DFT results

Ti₈Rh₇Al₁₅ [Imm2], (112)-oriented surface by DFT-r2SCAN → surface energy 2.07 J m⁻²
RhPd₂Be₃ [P4/mmm], (103)-oriented surface by DFT-r2SCAN → surface energy 2.21 J m⁻²
Ba₂BiInS₅ [Cmc2₁], (010)-oriented surface by r2SCAN+rVV10 → surface energy 0.61 J m⁻²
β-Ge₃N₄ [P6₃/m], (10-10)-oriented surface by DFT-r2SCAN (remark: may be polar) → surface energy 1.76 J m⁻²
Ti₄Cd₃ [I4/mmm], (114)-oriented surface by DFT-PBEsol → surface energy 1.75 J m⁻²
LiInGe₂O₆ [C2/c], (22-1)-oriented surface by r2SCAN+rVV10 → surface energy 1.10 J m⁻²
mullite-type Bi₂Al₄O₉, (010)-oriented surface by r2SCAN+rVV10 → surface energy 1.08 J m⁻²
PbAs₂O₆ [P-31m], (0001)-oriented surface by DFT-r2SCAN (remark: may be polar) → surface energy 1.79 J m⁻²
Sr₂PtZn₃ [Cm], (001)-oriented surface by DFT-r2SCAN → surface energy 0.52 J m⁻²
Y₄Mg₃Ir₂ [P2/m], (10-1)-oriented surface by DFT (LDA) → surface energy 0.87 J m⁻²
LuBiTe₃ [R3m], (01-18)-oriented surface by r2SCAN+rVV10 → surface energy 0.49 J m⁻²
Ti₃ZnO [Cmcm], (130)-oriented surface by DFT-r2SCAN → surface energy 1.83 J m⁻²
AgCdAlTe₃ [Cm], (010)-oriented surface by DFT-r2SCAN → surface energy 0.26 J m⁻²
pseudowollastonite-type SrGeO₃ [C2/c], (11-1)-oriented surface by DFT-r2SCAN → surface energy 0.76 J m⁻²
LiLaSe₂ [R-3m], (0001)-oriented surface by DFT-r2SCAN → surface energy 0.27 J m⁻²
Sr2CdP2 [Cmc21], (130) surface by r2SCAN+rVV10 → surface energy 0.84 J m⁻²
C14 MgCo₂, (0001)-oriented surface by DFT-r2SCAN → surface energy 1.77 J m⁻²
CaB₂C₂ [I4/mcm], (101)-oriented surface by r2SCAN+rVV10 → surface energy 1.69 J m⁻²
Au2O3 [Fdd2], (111) surface by DFT-r2SCAN (remark: may be polar) → surface energy 0.89 J m⁻²
Nb5Ir [Cmmm], (130) surface by DFT-r2SCAN → surface energy 2.73 J m⁻²
corundum-type Ti₂O₃, (0001)-oriented surface by DFT-r2SCAN → surface energy 1.84 J m⁻²
Sr₂GeO₄ [P-3m1], (11-20)-oriented surface by DFT-r2SCAN → surface energy 0.84 J m⁻²
Ti₄N₅ [I4/m], (130)-oriented surface by DFT-r2SCAN → surface energy 1.27 J m⁻²
ordered AgTe₀.₅S₁.₅ [Cc], (11-1)-oriented surface by r2SCAN+rVV10 → surface energy 0.44 J m⁻²